formula; space group; functional; result
HfP2S6; P42/m, #84; r2SCAN meta-GGA; bulk modulus 26 GPa
Mn6NiPt; P4/mmm, #123; r2SCAN meta-GGA; "interband imaginary permittivity ε″ at 0.5 eV 18; interband imaginary permittivity ε″ at 0.75 eV 23; interband imaginary permittivity ε″ at 1 eV 24; interband imaginary permittivity ε″ at 1.25 eV 25; interband imaginary permittivity ε″ at 1.5 eV 26; interband imaginary permittivity ε″ at 2 eV 22"
monoclinic barium disilicate; -; HSE06 hybrid DFT; "calculated minimum direct band gap 6.57 eV; calculated band gap with SOC 6.57 eV"
TaNb6Al; Pm-3, #200; r2SCAN meta-GGA; "distance between nearest niobium atoms 2.59 Å; nearest-neighbour Ta–Nb distance 2.92 Å; nearest-neighbour Nb–Al distance 2.93 Å"
CoPdO4; P21/c; r2SCAN+U; "N_3d(E_F) of Co in states/(eV·Co atom) 0.60; N_4d(E_F) of Pd in states/(eV·Pd atom) 0.39; N_2p(E_F) of O in states/(eV·O atom) 0.46"
LiSrTa2O6(OH); Ama2, #40; r2SCAN meta-GGA; "size of the Sr NMR quadrupolar coupling C_Q 13.9 MHz; highest nuclear quadrupole resonance frequency of strontium 2.29 MHz; principal component of the electric field gradient at the hydrogen site 4.12 ×10²¹ V/m²; EFG asymmetry parameter η at the H site 0.02; size of the H NMR quadrupolar coupling C_Q 0.285 MHz; highest nuclear quadrupole resonance frequency of hydrogen 0.215 MHz"
BaCuCr2O8; P-1, #2; r2SCAN shifted to the HSE06 gap; "principal refractive index at 589 nm (axis inclined 32° to c) 2.11; RI at 589 nm (vibration direction 56° from b) 2.20; principal refractive index at 589 nm (26° from a) 2.24"
ZrNbW6; P4/mmm, #123; r2SCAN meta-GGA; "plasma energy 7.04 eV; rms band velocity at the Fermi level 8.17 ×10⁵ m/s; figure of merit ρ_0λ 8.62 ×10⁻¹⁶ Ω m²; minimum plasma frequency 6.99 eV; plasma frequency along the direction where it is highest 7.14 eV; resistivity × MFP along the best axis 8.35 ×10⁻¹⁶ Ω m²"
tetrafluoroammonium tetrafluoroborate ((NF4)(BF4)); Pbcm, #57; r2SCAN+rVV10; calculated minimum direct band gap 4.95 eV
KTl(SH)2; I4/m, #87; r2SCAN meta-GGA; "principal component of the electric field gradient at the hydrogen site 2.05 ×10²¹ V/m²; EFG asymmetry parameter η at the H site 0.00; size of the H NMR quadrupolar coupling C_Q 0.141 MHz; highest nuclear quadrupole resonance frequency of hydrogen 0.106 MHz; principal component of the electric field gradient at the sulfur site 16.0 ×10²¹ V/m²; EFG asymmetry parameter η at the S site 0.02"
Sm2Rh3Ge; R-3m; r2SCAN meta-GGA; "principal component of the electric field gradient at the rhodium site 8.41 ×10²¹ V/m²; EFG asymmetry parameter η at the Rh site 0.73; principal component of the electric field gradient at the germanium site -5.33 ×10²¹ V/m²; EFG asymmetry parameter η at the Ge site 0.00; size of the Ge NMR quadrupolar coupling C_Q 25.3 MHz; highest nuclear quadrupole resonance frequency of germanium 4.21 MHz"
Sc2ZrZn3; P-3m1, #164; r2SCAN meta-GGA; "average Bader volume of Sc 12.2 Å^3; average Bader volume of Zr 17.8 Å^3; average Bader volume of Zn 22.8 Å^3"
MgNi2Pd8; P-1; r2SCAN meta-GGA; total magnetic moment per atom 0.31 μB per atom
DyFe4Ge2; P42/mnm; r2SCAN meta-GGA; "N_5d(E_F) of Dy in states/(eV·Dy atom) 0.36; N_3d(E_F) of Fe in states/(eV·Fe atom) 0.56; N_4s(E_F) of Ge in states/(eV·Ge atom) 0.021; N_4p(E_F) of Ge in states/(eV·Ge atom) 0.32"
Ba2AgO2F2; I4/mmm, #139; r2SCAN meta-GGA; "optical dielectric constant (real part, 633 nm) 0.90; ε″(633 nm) 0.73"
Lu3Ru2Hg; P4/mmm, #123; r2SCAN meta-GGA; "interband imaginary permittivity ε″ at 3 eV 8.7; interband imaginary permittivity ε″ at 5 eV 11"
ordered Hg0.5Cd0.5Te; Pnma, #62; r2SCAN+rVV10; "C11 26.6 GPa; C12 10.3 GPa; C13 20.0 GPa; C22 42.7 GPa; C23 12.9 GPa; C33 34.9 GPa"
Ta5Mo3; C2/m; r2SCAN meta-GGA; "optical dielectric constant (real part, 633 nm) -0.97; ε″(633 nm) 22"
Zr2V2C3; C2/m; r2SCAN meta-GGA; "interband imaginary permittivity ε″ at 3 eV 11; interband imaginary permittivity ε″ at 5 eV 11"
InSb2O4Cl; P4/mmm, #123; r2SCAN meta-GGA; calculated band gap E_g 1.46 eV
LiCaNp2O8; C2/m, #12; r2SCAN meta-GGA; formation energy per atom -2.87 eV/atom
CaAcBiTe; R3m, #160; HSE06 hybrid DFT; calculated band gap E_g 0.80 eV
C10H28Cl4N4O4; P-1, #2; r2SCAN+rVV10; "electron density-of-states effective mass 2.0 mₑ; electron effective density of states (Nc) at 300 K 7.1e+19 per cm³; energy separation between the two lowest conduction bands 0.10 eV; hole effective mass m_p* 9.4 mₑ; density of states effective mass of holes 11 mₑ; N_v at 300 K 8.9e+20 per cm³"
Zn(BF4)2; C2/c; r2SCAN+rVV10; "hydrostatic pressure coefficient of the energy gap -83.7 meV/GPa; calculated dE_g/d ln V 0.75 eV; calculated direct band gap deformation potential ∂E_g,dir/∂ln V 0.75 eV; bulk modulus of elasticity 8.9 GPa"